Calculated properties

PBEsol predicts that Pt2CeSi2 (space group P4/nmm) has a heat of formation of -1.1 eV atom⁻¹. r2SCAN predicts that Al2ScB2N5 (space group R3m) has a heat of formation of -1.1 eV atom⁻¹. LAK predicts that PdHfTe2S2 (space group P2/m) (remark: doubtful: it includes the strain energy of another functional's geometry) has a heat of formation of -0.7 eV atom⁻¹. r2SCAN gives Ga6PAs5 (space group P3m1) a heat of formation of -0.5 eV atom⁻¹. PBE predicts that Mn2OSe (space group R-3m) (remark: doubtful: it includes the strain energy of another functional's geometry) has a heat of formation of -0.6 eV atom⁻¹. PBEsol gives TiCsSSe (space group Pmm2) (remark: doubtful: it includes the strain energy of another functional's geometry) a heat of formation of -1.0 eV atom⁻¹. PBEsol gives Sn2PbCaO6 (space group Amm2) a heat of formation of -1.9 eV atom⁻¹. SCAN predicts that Sn2W2S3Se5 (space group P3m1) (remark: doubtful: it includes the strain energy of another functional's geometry) has a heat of formation of -0.2 eV atom⁻¹. PBE predicts that ordered Mg0.5Zn0.5O (space group R-3m) has a heat of formation of -1.9 eV atom⁻¹. PBE predicts that TiSSe (space group P3m1) (remark: doubtful: it includes the strain energy of another functional's geometry) has a heat of formation of -1.2 eV atom⁻¹. SCAN predicts that ordered Sn0.5Si0.5O2 (space group Ima2) (remark: doubtful: it includes the strain energy of another functional's geometry) has a heat of formation of -2.2 eV atom⁻¹. LDA gives Cu2Cr2C (space group P4/mmm) (remark: not the ground state; doubtful: it includes the strain energy of another functional's geometry) a heat of formation of 0.6 eV atom⁻¹. PBE predicts that ordered Sn0.375Ge0.375Si0.25 (space group P3m1) has a heat of formation of 0.1 eV atom⁻¹. PBE gives NiCoGeSi (space group P2_1/m) (remark: doubtful: it includes the strain energy of another functional's geometry) a heat of formation of -0.4 eV atom⁻¹. optB88-vdW predicts that B19 PdTi (space group Pmma) has a heat of formation of -0.6 eV atom⁻¹. rev-vdW-DF2 predicts that rhenium ditelluride (ReTe2) (space group P6_3/mmc) (remark: doubtful) has a heat of formation of 0.2 eV atom⁻¹. PBEsol predicts that BiCuLi2 (space group Fm-3m) has a heat of formation of -0.2 eV atom⁻¹. PBEsol predicts that NbZr2O6 (space group Immm) has a heat of formation of -3.1 eV atom⁻¹. PBE gives Ge4Sn2S4TeSe (space group Amm2) a heat of formation of -0.2 eV atom⁻¹. LDA gives SbVS4 (space group P-6m2) (remark: doubtful: it includes the strain energy of another functional's geometry) a heat of formation of -0.4 eV atom⁻¹. SCAN gives MnMgSe2 (space group P-3m1) (remark: not the ground state; doubtful: it includes the strain energy of another functional's geometry) a heat of formation of -1.1 eV atom⁻¹. MACE-MPA-0 (machine-learned potential) predicts that InAl4Sb5 (space group R3m) has a heat of formation of -0.1 eV atom⁻¹. MACE-MPA-0 (machine-learned potential) predicts that Al4TaZr (space group Imma) has a heat of formation of -0.4 eV atom⁻¹. PBEsol gives tungsten trioxide (WO3) (space group P4/nmm) (remark: doubtful: it includes the strain energy of another functional's geometry) a heat of formation of -2.2 eV atom⁻¹. When WO3 (P21/c) is measured, the formation enthalpy is -819.4 kJ/mol, or -2.123 eV/atom. PBEsol predicts that a 2D slab of HfSrTe6 has a heat of formation of -0.6 eV atom⁻¹. rVV10 predicts that InAg3 (space group P-3m1) (remark: doubtful: it includes the strain energy of another functional's geometry) has a heat of formation of 0.1 eV atom⁻¹. PBEsol gives In7NP6 (space group Imm2) a heat of formation of -0.1 eV atom⁻¹. r2SCAN gives CuTa (space group R-3m) a heat of formation of 0.3 eV atom⁻¹. SCAN predicts that GaAl3N4 (space group Cm) (Cm order with 46% unlike pairs) (remark: doubtful: it includes the strain energy of another functional's geometry) has a heat of formation of -1.4 eV atom⁻¹. AM05 gives AuLi3B4C4 (space group P2/m) (remark: doubtful: it includes the strain energy of another functional's geometry) a heat of formation of -0.1 eV atom⁻¹. LDA predicts that Ni2LuB2Ge (space group I4/mmm) (remark: doubtful: it includes the strain energy of another functional's geometry) has a heat of formation of -0.1 eV atom⁻¹. rev-vdW-DF2 predicts that B2NSb (space group P-6m2) has a heat of formation of 1.5 eV atom⁻¹.